Calculated properties

Q: What does PBEsol + Boltzmann transport with a constant relaxation time give for Sc5 Sn3 (P6₃/mcm) (r2SCAN-optimized geometry) (remark: the same calculation in r2SCAN missed its lab check on Hall coefficients for a constant mean free path; a component's sign depends on the scattering that is assumed)?
A: The low-field Hall coefficient R_0 for H ∥ a at T = 295 K is -13.0 ×10⁻¹⁰ m³/C, the R_H (ordinary, B → 0, B ∥ c, T = 295 K, negative if electron-like) is 1.05 ×10⁻¹⁰ m³/C and the directional mean of the ordinary Hall coefficient for ω_cτ ≪ 1 at 295 K (R_H < 0 for electrons) is -8.31 ×10⁻¹⁰ m³/C.

Task: estimate the PBEsol ΔSCF on r²SCAN+rVV10 geometries result for a C atom (in C9H23Al2O2; bonded to 3 H and Al; one of 3 alike) of the adsorbed product of the step O-SiMe3* + [AlMe2(OiPr)]2 → O-Al2Me3(OiPr)2* + SiMe4 (earlier: SiMe3(NMe2) binds at O-H and loses NMe2 as HNMe2) on low-cristobalite SiO₂ (101) facet terminated by single silanols at 4.9/nm² (adsorbed at a surface density of 0.61 × 10¹⁴ per cm²) (remark: its lab check passed, but had no case like this; the product may have lower forms).
Answer: C 1s XPS binding energy referred to the vacuum level of the surface before adsorption and calibrated to a single measured peak 289.00 eV

Task: estimate the DFT (r2SCAN) result for monoclinic ZrO₂, space group P21/c, doped with aluminum (6.25% of cation sites) and containing 1.56% compensating oxygen vacancies (polar-phase (001) in-plane lattice, ε_∥ = -3%, this phase in its lowest-energy epitaxial orientation, single quasirandom Zr₃₀Al₂O₆₃ supercell) (remark: not checked against measurements).
Answer: computed band gap (counting any defect levels) 4.06 eV

Q: What does CCSD(T)//ωB97X-D3(BJ) give for the gas-phase EI fragmentation Ir(OAc) + e⁻ → [OAc]⁺ (rearrangement ion) + Ir + 2e⁻ (remark: not checked against measurements; a ground state's spin is unsure)?
A: The thermochemical threshold E_th(0 K) is 10.84 eV.

Q: What does rev-vdW-DF2 on r²SCAN+rVV10 geometries give for individual Cr atom on a free-standing 1H-WS₂ membrane with a defect cut from its upper face by removing one W and three S atoms bonded to it (remark: not checked against measurements; leaving the opening costs more)?
A: The E_a for penetration of the sheet from above, from the landing site is 0.24 eV and the penetration barrier from below, relative to the landing site is 0.01 eV.

Q: What does HSE06 on r²SCAN geometries give for an O atom (neighbours Ga at 2.11 Å (which has 5 O), Ga at 2.13 Å (5 O), Ga at 2.24 Å (6 O); H at 0.979 Å; 0.98 Å from the defect) at interstitial H (charge 0; as a hydroxyl; nearest metals Ga at 2.2 Å, Ga at 2.6 Å, Ga at 2.7 Å, Ga at 2.7 Å and Ga at 2.7 Å) in Ga₂O₃ with an amorphous structure (remark: a learned potential made the glass; this form is never the stable one in HSE06)?
A: The s-projected atomic spin population (PAW sphere) is 0.004 electrons and the p component of the local spin magnetization in the PAW sphere is 0.048 electrons.

Task: estimate the ωB97M-V/SMD//B3LYP-D4 result for the aqueous cleavage of the Si-O bond of Si(OSiH3)3-OH (a cluster model of SiO2) by NH2OH (by its O) (3 further explicit waters, etchant at 1 mol/L, associative path) (remark: this method missed its lab check).
Answer: Gibbs free energy of activation ΔG‡ at 25 °C for the greatest climb from the reactants or any previously reached minimum 76.9 kJ mol⁻¹, log10 of the per-bond transition state theory rate in s⁻¹ at 25 °C in 1 M etchant -0.7 and log_10 of the per-bond second-order Eyring rate constant (M⁻¹ s⁻¹) at 25 °C in the dilute limit -0.7

Q: What does harmonic transition-state theory on r²SCAN+rVV10//rev-vdW-DF2 give for RhCl(CO)₂* → RhCl(CO)* + CO* on CH₃-precovered Rh(111) (6.0 CH₃/nm²) (supercell area of 1.01 nm²) (remark: the same calculation in rev-vdW-DF2 missed its lab check on clean surfaces' barriers; the barrier may be too high, as the path starts above the reactants' lowest state; the layer rearranges into a higher form than its reference, and a lower one may exist; the search may have missed a lower arrangement of the layer; the slab's lower magnetic state isn't used; may be too fast, as any rise to the separated fragments isn't counted)?
A: The log10 k_f(200 °C) in s⁻¹ is 9.1, the log10 k_f(300 °C) in s⁻¹ is 9.7, the log10 k_f(400 °C) in s⁻¹ is 10.1 and the log10 of the probability of reaction per impinging gas molecule at 300 °C, provided the layer does not block it is 0.0.

Task: estimate the optB86b-vdW result for a 3-layer MoS₂ slab with the stacking sequence AbA-BaB-AbA (atomic planes listed from the bottom, A/B/C for anions and a/b/c for cations) (remark: not checked against measurements).
Answer: interplanar spacing across the van der Waals gap between layers 1 and 2 from the bottom 3.058 Å and interplanar spacing across the van der Waals gap between layers 2 and 3 from the bottom 3.058 Å

Q: What does harmonic transition-state theory on RPBE//rev-vdW-DF2 give for the reaction SiF2N(CH3)2* → N(CH3)2* + SiF2* on Si-terminated tetragonal WSi2(112)?
A: The log10 k_f(200 °C) in s⁻¹ is 7.7, the log10 k_f(300 °C) in s⁻¹ is 8.6, the log10 k_f(400 °C) in s⁻¹ is 9.3 and the log10(k_rev/s⁻¹) at 300 °C, per site at unit coverages is 7.5.

Task: estimate the HSE06 ΔSCF on r²SCAN+rVV10 geometries result for a surface O atom (bonded to 2 Al, and to Si of the adsorbate; 0.2 Å above the adsorbate-free surface's top heavy atom) beside intact adsorbed SiH2(NEt2)2 on clean α-Al₂O₃(0001) surface (adsorbed at a surface density of 0.73 × 10¹⁴ per cm²) (remark: its lab check passed, but had no case like this; partly dissociated, with a bond stretched by over 18%).
Answer: O 1s XPS binding energy referred to the vacuum level of the surface before adsorption and calibrated to a single measured peak 536.66 eV and XPS chemical shift of O 1s from the substrate component 1.42 eV

Task: estimate the r²SCAN+rVV10 result for N,N'-diisopropylacetamidine adsorbed on bare Cu(111) (coverage 0.67 per nm², intact).
Answer: total Bader charge summed over the adsorbate atoms, net of nuclear charge 0.07 e and adsorption-induced work function change -1.50 eV

Q: What does CCSD(T)//ωB97X-D3(BJ) give for dissociative electron attachment to gas-phase TaClBr₃ yielding TaClBr₂⁻ + Br (remark: not checked against measurements)?
A: The thermochemical threshold E_th(0 K) is 2.15 eV.

Q: What does HSE06 + Boltzmann transport with a constant mean free path give for Nb5 Si3 (I4/mcm) (r2SCAN-optimized geometry) (remark: not checked against measurements)?
A: The Δρ_⊥/ρ_0 (orbital, averaged over three axes, Bλ = 100 T·nm) is 3.4 %, the Δρ_⊥/ρ_0 (orbital, averaged over three axes, Bλ = 1000 T·nm) is 66 %, the ordinary (orbital) longitudinal magnetoresistance averaged over three axes at a field–mean-free-path product of 100 T nm is 1.8 % and the ordinary (orbital) longitudinal magnetoresistance averaged over three axes at a field–mean-free-path product of 1000 T nm is 27 %.

Task: estimate the RPBE//r²SCAN+rVV10 result for initially bare Al(110), after adsorbing 13.3 I per nm² (0.90 nm² cell) (remark: a rebuilt layer, which a real surface needn't reach; r2SCAN+rVV10 missed its lab check on level shifts).
Answer: E_vac − E_F 3.86 eV and Φ(modified) − Φ(unmodified) -0.17 eV

Task: estimate the r²SCAN+rVV10 result for the reaction [C5H6O2]H* + Hf(MeCp)2Me(OMe) → [C5H6O2]Hf(MeCp)2(OMe)* + CH4 (Hf(MeCp)2Me(OMe) = methoxo(methyl)bis(methylcyclopentadienyl)hafnium) at a full inhibitor layer of acetylacetone (enol) (bound by Hacac → C5H7O2* + ½ H2; 2.5 per nm²) on bare Ru(0001) (1.57 nm² cell).
Answer: reacting H-C distance at the transition state 1.41 Å, reacting Hf-O distance at the transition state 3.46 Å, reacting O-H distance at the transition state 1.24 Å and reacting Hf-C distance at the transition state 2.33 Å

Q: What does DFT (r2SCAN) give for paired Ni and Si vacancies in Ni3 Si1 (Pm3̄m) (remark: not checked against measurements; uses lower magnetic states in which it wasn't relaxed)?
A: The ΔV_m is 2.3 Å3, the Vineyard attempt frequency is 1.2 THz and the modulus of the transition state's imaginary vibrational frequency is 4.3 THz.

Q: What does DFT (r2SCAN) give for a free-standing 1.06 nm diameter [100] nanowire of Ag (Fm-3m) (21 atoms per repeat)?
A: The Fermi-level DOS per atom is 0.292 states/(eV atom).

Task: estimate the r²SCAN+rVV10 result for an isolated slab with 2 metal-atom layers built from bulk P42/nmc Hf₀.₅Zr₀.₅O₂ in the (101) orientation (orientation referred to a 3.6 Å × 3.6 Å × 5.2 Å cell, cation planes alternately Hf and Zr, 4 surface O per 45 Å² on each face replaced with 2 F apiece) (remark: not checked against measurements; the film left that phase as it relaxed, and what it became depends on the search; the phase may yet survive in DFT).
Answer: effective coordination number (ECN) in cation layer 1 from the surface, top and bottom averaged 6.15

Task: estimate the r²SCAN+rVV10 result for the P42/nmc polymorph of ZrO₂ with an overall cation-site La occupancy of 12.5%, a compensating O-site vacancy fraction of 3.12% and the dopants ordered to fill contiguous cation planes one at a time, perpendicular to the polar polymorph's c axis (Zr₂₈La₄O₆₂ supercell, zero stress) (remark: not checked against measurements; the tetragonal cell is distorted, and is tetragonal only on average).
Answer: mean optical dielectric constant 4.98

Q: What does r²SCAN+rVV10//rev-vdW-DF2 give for MoO(OH)Cl₂* dissociation into MoOCl₂* and OH* on Mo(111) (remark: this method puts whole depositions too far uphill)?
A: The Δ_rE for separately adsorbed species is -0.05 eV.

Q: What does r²SCAN+rVV10 give for a C atom (in C3H9Si; bonded to 3 H and Si; one of 3 alike) of the adsorbed product of the step Si-H* + SiMe3(NMe2) → Si-SiMe3* + HNMe2 on 2×1-reconstructed Si(100) slab with both atoms of every dimer singly H-terminated (adsorbed at a surface density of 0.85 × 10¹⁴ per cm²) (remark: the product may have lower forms)?
A: The r(C-H) is 1.09 Å, the r(C-Si) is 1.87 Å and the height z (z = 0 at the top heavy atom of the adsorbate-free surface) is 2.6 Å.

Task: estimate the HSE06 (relaxed in HSE06) result for H interstitial in amorphous In-Ga-Zn-O (In:Ga:Zn = 1:4:1) (independent structural model 6 with 174 atoms) (remark: a learned potential made the glass; the activation energy is too high, to judge by measurements).
Answer: E_m (long-range, from the deepest site), q = +1 1.52 eV

Task: estimate the r²SCAN+rVV10 result for the removal of one surface atom as GeCl2(g) on clean p(2×2)-reconstructed Ge(100) surface with asymmetric (buckled) dimers after uptake of 1.6 Cl atoms/nm² (1.28 nm² supercell) (remark: not checked against measurements; an upper bound).
Answer: energy of removal at the most favourable site found, using surface ligands where any are needed 3.84 eV

Q: What does DFT (r2SCAN) give for an O atom (bonded to 4 Zn; 3.02 Å from the defect) at an O vacancy (charge +2; the missing O was bonded to 4 Zn; nearest metals Zn at 2.4 Å, Zn at 2.5 Å, Zn at 2.5 Å, Zn at 2.6 Å and Zn at 2.8 Å) in amorphous In-Zn oxide (In:Zn = 1:3) (remark: such values missed their lab check; a learned potential made the glass)?
A: The nuclear quadrupole coupling constant C_Q of ¹⁷O is 1.03 MHz and the electric-field-gradient (EFG) asymmetry η is 0.42.

Task: estimate the DFT-LDA result for Gd-doped tetragonal (P42/nmc) HfO₂ with Gd on 6.25% of cation sites and compensating vacancies on 1.56% of O sites (zero external stress, random alloy modelled by one Hf₃₀Gd₂O₆₃ SQS) (remark: not checked against measurements; the cell is held, and may deform if free).
Answer: mean optical dielectric constant 5.18

Task: estimate the hybrid DFT (HSE06) result for wurtzite AlN doped with 25% Er on the cation sites (zero external stress, random alloy modelled by one Al₃₆Er₁₂N₄₈ SQS) (remark: the same calculation in r2SCAN+rVV10 missed its lab check).
Answer: in-plane optical dielectric constant (perpendicular to c) 4.73 and optical dielectric constant along the c-axis 4.86

Q: What does ωB97M-V/C-PCM//B3LYP-D4 with no outer waters give for the aqueous half-reaction [V(OH)(H2O)5]²⁺ + H⁺ + e⁻ ⇌ [V(H2O)6]²⁺ (remark: the same calculation in ωB97M-V/SMD missed its lab check)?
A: The standard redox potential (vs. SHE) is 0.49 V.

Q: What does r²SCAN+rVV10 give for monoclinic Hf₀.₅Zr₀.₅O₂, space group P21/c, doped with gadolinium (12.5% of cation sites) and containing 3.12% compensating oxygen vacancies (polar-phase (001) in-plane lattice, ε_∥ = 0%, this phase in its lowest-energy epitaxial orientation, single quasirandom Hf₁₄Zr₁₄Gd₄O₆₂ supercell)?
A: The average Born effective charge of Gd is 3.99 e, the average Born effective charge of Hf is 5.12 e, the average Born effective charge of Zr is 5.19 e and the average Born effective charge of O is -2.59 e.

Task: estimate the r²SCAN+rVV10 result for the etch step CCl4(g) → CCl (on 1 Ir) + Cl (on 1 Ir) + 2 Cl (each on 3 Ir) (CCl4 breaking its C-Cl bond) on Ir (111) surface, no adsorbates (1.02 nm² supercell) (remark: a structure isn't fully relaxed).
Answer: Bader charge of the reacting Ir atom in the activated complex 0.10 e, Bader charge of the reacting C atom in the activated complex 0.35 e and Bader charge of the reacting Cl atom in the activated complex -0.35 e

Q: What does rev-vdW-DF2 give for the reaction Pt(MeCp)(CH2)(CH3)2* → Pt(MeCp)(CH3)2* + CH2* on Si-terminated PtSi(011) (axes b < a < c) (remark: the barrier may be far too high, as the path may not begin at the reactant's lowest pose)?
A: The breaking Pt-C bond distance at the TS is 3.30 Å, the TS imaginary mode frequency with a frozen slab (absolute value) is 63 cm-1, the net adsorbate charge at the transition state from Bader analysis is -1.49 e and the ΔE_ZPE‡ for the forward reaction is -0.07 eV.

Task: estimate the ωB97M-V//ωB97X-D3(BJ) result for the gas-phase dissociative ionization e⁻ + SeH → Se⁺ + H + 2 e⁻ (remark: not checked against measurements).
Answer: thermochemical threshold E_th(0 K) 12.91 eV